First-principles data

Bi₄Mn₂MgCa (No. 25) by GGA-PBEsol -> lattice constant a 4.432 Å, lattice constant b 4.435 Å, lattice constant c 10.15 Å, density 8.411 g/cm³, mean distance to the nearest neighbour 2.981 Å, shortest distance from Mg to its first shell of neighbours 3.196 Å